Simulation summary

Formula & System & Functional & Remark & Result \\
\hline
Al(111)/w-Al0.67Sc0.33N(0001)/Al(111) capacitor in short circuit & 8 cation planes thick, ordered alloy with zigzag chains of the rarer cation, fcc Al strained to fit the film, abrupt single-domain model, with 1 N removed and 1 O added for each outermost cation at its top interface, at the bottom electrode & TASK on r2SCAN+rVV10 geometries & the same calculation in r2SCAN+rVV10 missed its lab check; an electrode reconstructed; carriers spilled into the film in r2SCAN+rVV10, so barriers and fields reflect a pinned band edge, not the interface; includes any change in the interface's bonding & change in electron barrier height on polarisation reversal (pointing away from the electrode minus towards it) -0.56 eV \\
a shorted capacitor of polar (Pca21) Hf0.5Zr0.5O2 (001) between Ti-ended TiN(111) electrodes & 8 cation planes thick, ordered alloy, rock-salt TiN strained to fit the film, abrupt single-domain model, polarization counted from cubic fluorite, with 1/2 O removed for each outermost cation at its top interface, at the top electrode & TASK on r2SCAN+rVV10 geometries & the same calculation in r2SCAN+rVV10 missed its lab check; includes any change in the interface's bonding & change in electron barrier height on polarisation reversal (pointing away from the electrode minus towards it) 0.47 eV \\
zero-bias MIM junction of FE Hf0.5Zr0.5O2(111) (Pca2_1) with Ru(0001) on both sides & 6 cation planes thick, ordered alloy, hcp Ru strained to fit the film, abrupt single-domain model, polarization counted from cubic fluorite, with 1/2 O removed and 1/2 N added for each outermost cation at its top interface, at the top electrode & PBEsol on r2SCAN+rVV10 geometries & the same calculation in r2SCAN+rVV10 missed its lab check; includes any change in the interface's bonding & change in electron barrier height on polarisation reversal (pointing away from the electrode minus towards it) 0.04 eV \\
metal-ferroelectric-metal stack of (111)-oriented Pca2_1 HfO2 and N-terminated VN(111) at zero bias & 6 cation planes thick, rock-salt VN strained to fit the film, abrupt single-domain model, polarization counted from cubic fluorite & RPBE on r2SCAN+rVV10 geometries & the same calculation in r2SCAN+rVV10 missed its lab check; the electrode is strained by up to 7.3%; an electrode reconstructed; sensitive to the k-mesh; sensitive to spin; includes any change in the interface's bonding & change in electron barrier height on polarisation reversal (pointing away from the electrode minus towards it) -0.20 eV \\
a shorted capacitor of polar (Pca21) Hf0.5Zr0.5O2 (001) between Mo(110) electrodes & 8 cation planes thick, ordered alloy, bcc Mo strained to fit the film, abrupt single-domain model, polarization counted from cubic fluorite, with W in place of all the outermost cations and 1 O added for each outermost cation at its top interface, at the bottom electrode & RPBE on r2SCAN+rVV10 geometries & the same calculation in r2SCAN+rVV10 missed its lab check; includes any change in the interface's bonding & change in electron barrier height on polarisation reversal (pointing away from the electrode minus towards it) 0.18 eV \\
short-circuited Ir/o-HfO2/Ir heterostructure (polar Pca2_1 phase, all layers (111)-oriented) & 6 cation planes thick, fcc Ir strained to fit the film, abrupt single-domain model, polarization counted from cubic fluorite & TASK on r2SCAN+rVV10 geometries & the same calculation in r2SCAN+rVV10 missed its lab check; includes any change in the interface's bonding & change in electron barrier height on polarisation reversal (pointing away from the electrode minus towards it) -0.14 eV \\
tetragonal (P4mm) KNbO3(001) sandwiched between NiO2-terminated LaNiO3(001) electrodes under short-circuit conditions & 17 cation planes thick, ending in KO, cubic perovskite LaNiO3 strained to fit the film, abrupt single-domain model & LDA on r2SCAN+rVV10 geometries & the same calculation in r2SCAN+rVV10 missed its lab check; sensitive to spin; carriers spilled into the film in r2SCAN+rVV10, so barriers and fields reflect a pinned band edge, not the interface; includes any change in the interface's bonding & change in electron barrier height on polarisation reversal (pointing away from the electrode minus towards it) 0.58 eV \\
a shorted capacitor of polar (Pca21) Hf0.5Zr0.5O2 (111) between Au(111) electrodes & 6 cation planes thick, ordered alloy, fcc Au strained to fit the film, abrupt single-domain model, polarization counted from cubic fluorite & RPBE on r2SCAN+rVV10 geometries & the same calculation in r2SCAN+rVV10 missed its lab check; the electrode is strained by up to 7.2%; an electrode reconstructed; includes any change in the interface's bonding & change in electron barrier height on polarisation reversal (pointing away from the electrode minus towards it) 0.34 eV \\
zero-bias MIM junction of FE Hf0.5Zr0.5O2(001) (Pca2_1) with Ta(110) on both sides & 8 cation planes thick, ordered alloy, bcc Ta strained to fit the film, abrupt single-domain model, polarization counted from cubic fluorite & LDA on r2SCAN+rVV10 geometries & the same calculation in r2SCAN+rVV10 missed its lab check; includes any change in the interface's bonding & change in electron barrier height on polarisation reversal (pointing away from the electrode minus towards it) -0.32 eV \\
a shorted capacitor of wurtzite AlN (0001) between Mo-ended MoN(0001) electrodes & 8 cation planes thick, NiAs-type MoN strained to fit the film, abrupt single-domain model & RPBE on r2SCAN+rVV10 geometries & the same calculation in r2SCAN+rVV10 missed its lab check; includes any change in the interface's bonding & change in electron barrier height on polarisation reversal (pointing away from the electrode minus towards it) -0.65 eV \\
tetragonal (P4mm) BaTiO3(001) sandwiched between SrO-terminated SrRuO3(001) electrodes under short-circuit conditions & 17 cation planes thick, ending in TiO2, at -0.6% biaxial strain, cubic perovskite SrRuO3 strained to fit the film, abrupt single-domain model & TASK on r2SCAN+rVV10 geometries & the same calculation in r2SCAN+rVV10 missed its lab check; sensitive to spin; includes any change in the interface's bonding & change in electron barrier height on polarisation reversal (pointing away from the electrode minus towards it) 0.99 eV \\
T-phase (P4mm) PbTiO3 (001) layer between two grounded Pd (001) contacts & 17 cation planes thick, ending in TiO2, fcc Pd strained to fit the film, abrupt single-domain model & r2SCAN+rVV10 & this method missed its lab check; carriers spilled into the film in r2SCAN+rVV10, so barriers and fields reflect a pinned band edge, not the interface; includes any change in the interface's bonding & change in electron barrier height on polarisation reversal (pointing away from the electrode minus towards it) 1.09 eV; electron barrier change ΔΦ_n upon switching, scaled to the thick-film limit (polarization away from the electrode minus toward it) 1.37 eV; effective screening length λ_eff 0.066 Å \\
tetragonal (P4mm) BaTiO3(001) sandwiched between SrO-terminated SrVO3(001) electrodes under short-circuit conditions & 17 cation planes thick, ending in TiO2, cubic perovskite SrVO3 strained to fit the film, abrupt single-domain model & spin-polarized r2SCAN+rVV10 on geometries relaxed without spin & the same calculation in r2SCAN+rVV10 missed its lab check; sensitive to spin; carriers spilled into the film in r2SCAN+rVV10, so barriers and fields reflect a pinned band edge, not the interface; includes any change in the interface's bonding & change in electron barrier height on polarisation reversal (pointing away from the electrode minus towards it) 0.89 eV \\
short-circuited Cu/o-HfO2/Cu heterostructure (polar Pca2_1 phase, all layers (111)-oriented) & 6 cation planes thick, fcc Cu strained to fit the film, abrupt single-domain model, polarization counted from cubic fluorite & r2SCAN+rVV10 & this method missed its lab check; the electrode is strained by up to 6.2%; an electrode reconstructed; includes any change in the interface's bonding & change in electron barrier height on polarisation reversal (pointing away from the electrode minus towards it) 0.15 eV; electron barrier change ΔΦ_n upon switching, scaled to the thick-film limit (polarization away from the electrode minus toward it) 0.17 eV; effective screening length λ_eff 0.023 Å \\
a shorted capacitor of tetragonal (P4mm) PbTiO3 (001) between RuO2-ended SrRuO3(001) electrodes & 17 cation planes thick, ending in PbO, cubic perovskite SrRuO3 strained to fit the film, abrupt single-domain model, with Ba in place of all the outermost cations at its top interface, at the bottom electrode & TASK on r2SCAN+rVV10 geometries & the same calculation in r2SCAN+rVV10 missed its lab check; carriers spilled into the film in r2SCAN+rVV10, so barriers and fields reflect a pinned band edge, not the interface; sensitive to spin; a band edge is near the Fermi level in r2SCAN+rVV10, so carriers may spill into the film; includes any change in the interface's bonding & change in electron barrier height on polarisation reversal (pointing away from the electrode minus towards it) 1.14 eV \\
zero-bias junction of FE HfO2(001) (Pca2_1) with Nb-terminated NbN(111) on both sides & 8 cation planes thick, rock-salt NbN strained to fit the film, abrupt single-domain model, polarization counted from cubic fluorite & r2SCAN+rVV10 & this method missed its lab check; includes any change in the interface's bonding & change in electron barrier height on polarisation reversal (pointing away from the electrode minus towards it) -0.64 eV; electron barrier change ΔΦ_n upon switching, scaled to the thick-film limit (polarization away from the electrode minus toward it) -0.56 eV; effective screening length λ_eff -0.045 Å \\